* Y5ScRh3Pd3 (Imm2): PET-MAD-S 1.6 (machine-learned potential) bulk modulus 94 GPa
* Rb5CuSb2 (#166): PBEsol bulk modulus 15 GPa
* Ba2SnGe (#38): LDA bulk modulus 37 GPa
* CdZnSi2As4 (I-4): PBEsol bulk modulus 71 GPa
* CaAg2GeS4 (I222): PBEsol bulk modulus 49 GPa
* V4Mo4Cr (#139): PBEsol bulk modulus 244 GPa
* Ba2CuGa3Ge4 (#115): r2SCAN bulk modulus 60 GPa
* LaNi4Ga6 (#187): SevenNet-0 (machine-learned potential) bulk modulus 117 GPa
* Ru3Pt2Ni (#156): SevenNet-l3i5 (machine-learned potential) bulk modulus 268 GPa
* Ra2LuMoO6 (Fm-3m): PBEsol bulk modulus 154 GPa
* YSc2Pd4In (R-3m): PBEsol bulk modulus 120 GPa
* BaCaBi (#129): PBEsol bulk modulus 27 GPa
* Li2TiTeO6 (#146): MACE-MPA-0 (machine-learned potential) bulk modulus 73 GPa
* Y2Sc6Sb7As (Imm2): SevenNet-l3i5 (machine-learned potential) bulk modulus 62 GPa
* Pd5O8 (#216): MACE-MPA-0 (machine-learned potential) bulk modulus 109 GPa
* BaAu2GaGe (#129): PET-OMat-S (machine-learned potential) bulk modulus 60 GPa
* Fe7Ni2 (P-3m1): PBEsol bulk modulus 200 GPa
* Lu3Te2SeH3 (#155): vdW-DF-cx bulk modulus 82 GPa
* Y2Sc4Ge3O2 (I4/mmm): PBEsol bulk modulus 103 GPa
* Zr6FeAs2 (#189): r2SCAN bulk modulus 130 GPa
* MoRuAl (I4mm): PBEsol bulk modulus 232 GPa
* Sc4SbTe3 (#139): PBEsol bulk modulus 70 GPa
* MgRh3In2 (#123): PET-MAD-S 1.6 (machine-learned potential) bulk modulus 133 GPa
* CaMnIrGe2 (I-4m2): PBEsol bulk modulus 115 GPa